Computed values

Q: What does r2SCAN on r2SCAN+rVV10 geometries give for a surface Al atom (bonded to 3 O, and to N of the adsorbate; 0.4 Å above the adsorbate-free surface's top heavy atom; one of 2 alike) beside the adsorbed product of the step Hf(NEtMe)4 → Hf(NEtMe)3* + NEtMe* on bare α-Al2O3(0001) (coverage 0.73 per nm²) (remark: the product may have lower forms)?
A: The Bader charge on Al in the ground state is 2.46 e and the Bader charge of Al with the core hole (hole charge included) is 2.91 e.